With r2SCAN+rVV10, we obtain for perovskite BaTiO3 with 1 In substituting for Ti and 1 H interstitial per 8 formula units (energetically preferred among sampled configurations, mechanically free, P1 structure) (remark: not checked against measurements) an ECoN(Ti) of 4.9, a max. Ti displacement from ideal site of 0.26 angstrom, a mean In–X distance (X = bonded atom) of 2.158 angstrom, a d_min of In bonds of 2.143 angstrom, an ECoN(In) of 6 and a max. In displacement from ideal site of 0.06 angstrom.
Calculations on Ti-doped orthorhombic Pbcn Hf0.5Zr0.5O2 with 12.5% of cation sites doped (in-plane lattice fixed to the polar phase's (111) plane at +2% biaxial strain, most stable orientation of this phase, one Hf14Zr14Ti4O64 special quasirandom structure) with r2SCAN+rVV10 yield an ECN of Ti of 5.5, an average length of bonds to Ti of 1.959 angstrom, an ECN of Hf of 5.8, an average length of bonds to Hf of 2.087 angstrom, an ECN of Zr of 5.8 and an average length of bonds to Zr of 2.109 angstrom.